Computed values

Task: estimate the LDA + Kubo-Greenwood on PBEsol geometries result for Ni randomly substituted for Al in Al3Sc (Pm-3m) (concentration 4% on the aluminum sublattice, 2.9 per 100 sites overall, frozen ions, orientationally averaged).
Answer: residual resistivity 25.9 μΩ cm and residual resistivity per defect concentration 9.0 μΩ cm per % of sites

Task: estimate the r2SCAN + Kubo-Greenwood on PBEsol geometries result for a-Cr3Si (quenched from the melt, spins initialised parallel, no thermal vibrations, 1/ρ = 1/ρ↑ + 1/ρ↓) (remark: the same calculation in PBEsol missed its lab check on glasses; spin mixing could raise it; from only one cell; some moments ended antiparallel, which may not be the lowest order; this functional tends to overestimate metals' moments; a learned potential made the glass).
Answer: residual resistivity 176 μΩ cm

Q: What does LDA + Kubo-Greenwood on PBEsol geometries give for a-Ir72Ta18N10 (melt-quench model, fixed atomic positions) (remark: the same calculation in r2SCAN missed its lab check on glasses; a learned potential made the glass)?
A: The residual resistivity is 128 μΩ cm.

Task: estimate the PBEsol + Kubo-Greenwood result for F randomly substituted for Ir in IrAl (Pm-3m) (concentration 12% on the iridium sublattice, 6.1 per 100 sites overall, frozen ions, orientationally averaged) (remark: spin-orbit coupling, which is left out, would probably raise it; many defects may have changed form on relaxing; not fully relaxed).
Answer: residual resistivity 140 μΩ cm and residual resistivity per defect concentration 23 μΩ cm per % of sites

Q: What does PBEsol + Kubo-Greenwood give for V randomly substituted for Si in V3Si (Pm-3n) (concentration 25% on the silicon sublattice, 6.2 per 100 sites overall, frozen ions, orientationally averaged) (remark: may be somewhat high, as the method gives the perfect crystal a resistivity too)?
A: The residual resistivity is 71.6 μΩ cm and the residual resistivity per defect concentration is 11 μΩ cm per % of sites.

Q: What does PBEsol + Kubo-Greenwood give for Ar randomly substituted for Si in TiSi2 (Fddd) (concentration 4% on the silicon sublattice, 2.9 per 100 sites overall, frozen ions, orientationally averaged)?
A: The residual resistivity is 79.3 μΩ cm and the residual resistivity per defect concentration is 28 μΩ cm per % of sites.

Task: estimate the LDA + Kubo-Greenwood on PBEsol geometries result for atomic site-swapping disorder in OsAl (Pm-3m) (long-range order 0.00, with 1 for full order and 0 for random, initialized ferromagnetically, frozen ions, averaged over directions, 1/ρ = 1/ρ↑ + 1/ρ↓) (remark: not checked against measurements; run without spin, though such a defect may be magnetic; the lattice partly rebuilt itself on relaxing; a cell changed shape, which a film might not allow; relaxed without spin).
Answer: residual resistivity 191 μΩ cm

Task: estimate the r2SCAN + Kubo-Greenwood on PBEsol geometries result for Si randomly substituted for Al in RhAl (Pm-3m) (concentration 24% on the aluminum sublattice, 11.8 per 100 sites overall, frozen ions, orientationally averaged) (remark: over 15% unsure, as the sampled cells differ; the extrapolation to zero broadening is over 20% unsure; a cell changed shape, which a film might not allow).
Answer: residual resistivity 12.6 μΩ cm and residual resistivity per defect concentration 1.1 μΩ cm per % of sites